Computed values

(10$\bar{1}$0) face of GaN with no adsorbed species, recoil ejection of Ga from the surface, 0.99 nm² slab at 0 K, Ga launched at 10.3 eV along the outward normal from 0.26 Å below the top atom, 3 bonds to substrate N, single run by r2SCAN molecular dynamics → out-of-plane kinetic energy of the gallium atom at 9.87 fs 9.24 eV, out-of-plane kinetic energy of the gallium atom at 21.14 fs 7.03 eV, out-of-plane kinetic energy of the gallium atom at 34.19 fs 5.25 eV, out-of-plane kinetic energy of the gallium atom at 46.35 fs 4.50 eV, out-of-plane kinetic energy of the gallium atom at 62.44 fs 3.49 eV, out-of-plane kinetic energy of the gallium atom at 79.28 fs 2.66 eV